{"compound": "Ga₃AlP₄", "space_group": "P3m1, trigonal", "method": "PBEsol", "remark": "without LO-TO splitting", "highest phonon wavenumber at q = 0 (without LO–TO splitting) [cm^-1]": 443}
{"compound": "Hg₃Zn₃SeTe₅", "space_group": "P3m1, trigonal", "system": "at 1.5 GPa", "method": "MACE-MPA-0 (machine-learned potential)", "remark": "without LO-TO splitting", "highest phonon wavenumber at q = 0 (without LO–TO splitting) [cm^-1]": 208}
{"compound": "CdSc₃N", "space_group": "Pm-3m, cubic", "method": "MACE-MPA-0 (machine-learned potential)", "remark": "without LO-TO splitting", "highest phonon wavenumber at q = 0 (without LO–TO splitting) [cm^-1]": 367}
{"compound": "zinc-blende CdSe", "space_group": "F-43m", "system": "+3% uniaxial strain along [110], other dimensions held", "observed": "unstrained CdSe (zincblende, F-43m): zone-centre TO phonon = 169 cm⁻¹ (300 K)", "method": "optB86b-vdW", "remark": "without LO-TO splitting", "highest phonon wavenumber at q = 0 (without LO–TO splitting) [cm^-1]": 156}